Simulation summary

ZnNb₂Se₆ (P4₂/mnm, no. 136), pressure: 8 GPa | DFT (PBEsol) | calculated band-gap energy 0.00 eV
AgCuMn₂As₂ (Pm, no. 6), -1.5% [100] uniaxial strain | DFT (PBE) | first-shell As bond distance (max.) 2.860 Å | ⟨ε_⊥⟩ 0.451 %